low-density a-InGaZnO₄ (ρ = 5.53 g/cm³), In atom (with a share of the trapped electrons; neighbours O at 2.06, 2.15 and 2.49 Å; nearest metal Zn at 2.56 Å; 1.89 Å from the defect) at an O vacancy holding one H (charge -1; as H on metal; the missing O was bonded to 1 In and 2 Zn; nearest metals Zn at 1.2 Å, In at 1.9 Å, Zn at 2.1 Å, Ga at 3.1 Å and Zn at 3.7 Å) / HSE06 on r2SCAN geometries (remark: such values missed their lab check, which had only other elements; a learned potential made the glass; metals trap two of the electrons, and in HSE06 such forms are almost never as stable as charge +1; includes a lasting rearrangement of the glass; the sign means little, as η is near 1) / C_Q(¹¹⁵In): -530 MHz / EFG asymmetry parameter η: 0.97
In₂O₃ in the amorphous state, In atom (bonded to 5 O; 3.90 Å from the defect) at an O vacancy holding two H (charge +2; as one H on metal and a hydroxyl; the missing O was bonded to 4 In; nearest metals In at 2.0 Å, In at 2.3 Å, In at 2.4 Å, In at 3.0 Å and In at 3.7 Å) / r2SCAN meta-GGA (remark: such values missed their lab check, which had only other elements; a learned potential made the glass; the sign means little, as η is near 1) / C_Q(¹¹⁵In): -133 MHz / EFG asymmetry parameter η: 0.96
amorphous oxide of In and Ga in the atomic ratio 3:1, In atom (bonded to 5 O at 2.09 to 2.24 Å), quenched sample no. 2, free of defects / r2SCAN with semicore states (remark: such values missed their lab check, which had only other elements; a learned potential made the glass) / C_Q(¹¹⁵In): 287 MHz
amorphous phase of In-Ga-Zn-O with 5:1:6 cation stoichiometry, In atom (bonded to 6 O; 2.70 Å from the defect) at interstitial H (charge +1; as a hydroxyl; nearest metals Zn at 2.4 Å, Zn at 2.6 Å, In at 2.7 Å, In at 2.9 Å and Zn at 3.0 Å) / HSE06 on r2SCAN geometries (remark: such values missed their lab check, which had only other elements; a learned potential made the glass) / C_Q(¹¹⁵In): -234 MHz
amorphous phase of In-Ga-Zn-O with 3:1:2 cation stoichiometry, In atom (bonded to 5 O; 3.65 Å from the defect) at interstitial H (charge -1; as a hydroxyl; nearest metals Ga at 2.4 Å, In at 2.6 Å, In at 2.7 Å, Zn at 3.3 Å and In at 3.6 Å) / r2SCAN meta-GGA (remark: such values missed their lab check, which had only other elements; a learned potential made the glass; it may ionize in a larger cell; metals trap two of the electrons, and in HSE06 such forms are almost never as stable as charge +1) / C_Q(¹¹⁵In): 180 MHz / EFG asymmetry parameter η: 0.34
amorphous phase of In-Ga-Zn-O with 5:1:3 cation stoichiometry, In atom (neighbours O at 2.11, 2.13, 2.15, 2.29, 2.31 and 2.36 Å; nearest metal Ga at 3.02 Å; 2.77 Å from the defect) at interstitial H (charge +1; as a hydroxyl; nearest metals Zn at 2.4 Å, In at 2.7 Å, Ga at 2.8 Å, In at 2.8 Å and Zn at 3.0 Å) / r2SCAN meta-GGA (remark: such values missed their lab check, which had only other elements; a learned potential made the glass) / C_Q(¹¹⁵In): 132 MHz / EFG asymmetry parameter η: 0.54
amorphous In-Ga-Zn oxide (In:Ga:Zn = 4:1:1), In atom (bonded to 6 O; 3.83 Å from the defect) at interstitial H (charge -1; as a hydroxyl; nearest metals In at 2.3 Å, Zn at 2.4 Å, In at 2.5 Å, Zn at 2.5 Å and In at 2.7 Å) / HSE06 on r2SCAN geometries (remark: such values missed their lab check, which had only other elements; a learned potential made the glass; it may ionize in a larger cell; metals trap two of the electrons, and in HSE06 such forms are almost never as stable as charge +1; the sign means little, as η is near 1) / C_Q(¹¹⁵In): -120 MHz
amorphous phase of In-Ga-Zn-O with 2:1:1 cation stoichiometry, In atom (bonded to 5 O and 1 H; to 6 O without the defect; 2.37 Å from the defect) at an O vacancy holding two H (charge +2; as one H on metal and a hydroxyl; the missing O was bonded to 3 In and 1 Zn; nearest metals Zn at 1.8 Å, In at 2.1 Å, In at 2.4 Å, In at 2.4 Å and Ga at 3.8 Å) / LAK on r2SCAN geometries (remark: such values missed their lab check, which had only other elements; a learned potential made the glass) / C_Q(¹¹⁵In): 216 MHz
amorphous phase of In-Ga-Zn-O with 10:1:1 cation stoichiometry, In atom (with a share of the trapped electrons; neighbours O at 2.20, 2.20, 2.25 and 2.31 Å; nearest metal In at 2.99 Å; 1.68 Å from the defect) at an O vacancy (charge 0; the missing O was bonded to 3 In; nearest metals In at 1.7 Å, In at 2.1 Å, In at 2.1 Å, In at 3.1 Å and In at 3.6 Å) / r2SCAN meta-GGA (remark: such values missed their lab check, which had only other elements; a learned potential made the glass) / C_Q(¹¹⁵In): 240 MHz / EFG asymmetry parameter η: 0.68
amorphous oxide of In and Zn in the atomic ratio 1:1, In atom (bonded to 5 O; to 6 O without the defect; 2.60 Å from the defect) at an O vacancy (charge +2; the missing O was bonded to 3 In and 1 Zn; nearest metals In at 2.1 Å, Zn at 2.5 Å, In at 2.6 Å, In at 2.6 Å and In at 3.5 Å) / r2SCAN meta-GGA (remark: such values missed their lab check, which had only other elements; a learned potential made the glass; includes a lasting rearrangement of the glass) / C_Q(¹¹⁵In): -207 MHz / EFG asymmetry parameter η: 0.81
amorphous oxide of In and Zn in the atomic ratio 1:2, In atom (bonded to 5 O and 1 H; to 6 O without the defect; 1.97 Å from the defect) at an O vacancy holding one H (charge -1; as H on metal; the missing O was bonded to 2 In and 2 Zn; nearest metals Zn at 1.9 Å, Zn at 2.0 Å, In at 2.2 Å, In at 2.4 Å and Zn at 3.3 Å) / r2SCAN meta-GGA (remark: such values missed their lab check, which had only other elements; a learned potential made the glass; it may ionize in a larger cell; metals trap two of the electrons, and in HSE06 such forms are almost never as stable as charge +1) / C_Q(¹¹⁵In): -40 MHz / EFG asymmetry parameter η: 0.69
amorphous phase of In-Ga-Zn-O with 3:1:1 cation stoichiometry, In atom (bonded to 6 O; 3.53 Å from the defect) at an O vacancy holding one H (charge -1; as H on metal; the missing O was bonded to 2 In and 1 Ga; nearest metals Ga at 1.9 Å, In at 2.2 Å, In at 2.5 Å, In at 3.5 Å and In at 3.7 Å) / LAK on r2SCAN geometries (remark: such values missed their lab check, which had only other elements; a learned potential made the glass; it may ionize in a larger cell; metals trap two of the electrons, and in HSE06 such forms are almost never as stable as charge +1) / C_Q(¹¹⁵In): 165 MHz